{"formula": "amorphous InGaZnO4 of low density (4.75 g/cm³)", "case": "In atom (neighbours O at 2.06, 2.08 and 2.14 Å; H at 1.71 Å; nearest metal Zn at 3.16 Å; 1.71 Å from the defect) at interstitial H (charge -1; as H on metal; nearest metals In at 1.7 Å, Zn at 2.8 Å, Ga at 3.6 Å and Ga at 3.8 Å)", "xc": "HSE06 ΔSCF on r2SCAN geometries", "remark": "not checked against measurements; a learned potential made the glass; usually not the lowest form at this charge; without the cell's charged background, about 0.2 eV higher per unit of positive charge", "core-level In 3d binding-energy shift (relative to its element's mean in the defect-free film) [eV]": -0.32}